Formula & System & Functional & Remark & Result \\
\hline
wet-etch step in which H₃PO₄ in water breaks the Zn-Te bond of the ZnTe cluster model Zn(OH)(H₂O)₂-TeH & extra explicit waters: 3, etchant: 1 M, path: new group binds to the metal first & PBE0-D3(BJ)/SMD//B3LYP-D4 & this method missed its lab check; the change with temperature is unreliable; the metal has fewer neighbors than in many solids, so may react far more easily than its film; the metal may hold too few waters; ωB97M-V's barriers on metals are below measured ones & log10 of the Eyring rate constant per bond (s⁻¹) at 80 °C and 1 M etchant 5.9; log10 of the Eyring rate constant per bond (s⁻¹) at 160 °C and 1 M etchant 7.1 \\
aqueous reaction in which the HO₂⁻ anion oxidizes the silicon–germanium bond of the SiGe model cluster Si(GeH₃)(OH)F-GeH₃ & stepwise oxidation mechanism, 3 additional explicit waters, etchant concentration 1 mol/L & ωB97M-V/C-PCM//B3LYP-D4 & this method missed its lab check; the change with temperature is unreliable; ωB97M-V's barriers for Ge and SiGe are far above those from measured etch rates & log10 of the Eyring rate constant per bond (s⁻¹) at 80 °C and 1 M etchant 6.5 \\